Simulation summary

formula; space group; case; theory; nearest-neighbour N–P distance, charge state +2 [Å]; nearest-neighbour N–P distance, charge state +1 [Å]; nearest-neighbour N–P distance, charge state 0 [Å]; nearest-neighbour N–P distance, charge state -1 [Å]
InAl3P4; P-43m; N_i, atomically ordered alloy; r2SCAN meta-GGA; 1.66; 1.75; 1.67; 1.72